Calculations on Al on B's site next to N on B's site in h-BN [P63/mmc] (at the measured lattice, charge +1, spin 1/2, about C1 symmetry, nucleus: B with 3 N at 1.43 to 1.47 Å, 2.48 Å from the atom with the most spin) with r²SCAN on HSE06 geometries yield a C<sub>Q</sub>(¹¹B) of 3.48 MHz and a net unpaired spin inside the atomic Voronoi polyhedron of 0.012 electrons.